First-principles data

r2SCAN+rVV10 predicts that Sn2TiS3Se3 [P3m1, trigonal] (+1.6% biaxial strain in the (0001) plane) (remark: doubtful) has a mean electron mass of 0.89 electron masses.
r2SCAN gives LaLuAl2O6 [Fm-3m] a mean electron mass of 0.50 electron masses.
PBEsol predicts that Ca2H3PO6 [P-62m, hexagonal] (+2.4% uniaxial strain along [0001]) has a mean electron mass of 0.50 electron masses.
GFN1-xTB (tight binding) predicts that ordered Ge0.2Si0.8C [I-4m2, tetragonal] (-2.4% uniaxial strain along [110]) has a mean electron mass of 0.43 electron masses.
PBE+D3(BJ) predicts that lead metaantimonate [R3, rhombohedral] has a mean electron mass of 1.04 electron masses.
PBEsol gives CdCu2SiSe4 [I-4, tetragonal] (+1.5% uniaxial strain along [001], other dimensions held) a mean electron mass of 0.06 electron masses.
LAK predicts that AgCdVO4 [Pnma] (-1.2% uniaxial strain along [001]) has a mean electron mass of 0.94 electron masses.
GFN1-xTB (tight binding) gives a 2D sheet of moly disulfide a mean electron mass of 0.53 electron masses.
PBE+D3(BJ) predicts that Cs2SiTe4 [P-1, triclinic] has a mean electron mass of 0.70 electron masses.
PBE gives ZnCdMgS3 [P3m1, trigonal] a mean electron mass of 0.19 electron masses.
PBE predicts that ordered Sc0.8In0.2N [I4/mmm, tetragonal] (+1.5% biaxial strain in the (001) plane) (remark: doubtful: the gap is so narrow that the bands may be inverted) has a mean electron mass of 0.26 electron masses.
mBJ predicts that TiSnPb2O6 [Imm2, orthorhombic] has a mean electron mass of 0.51 electron masses.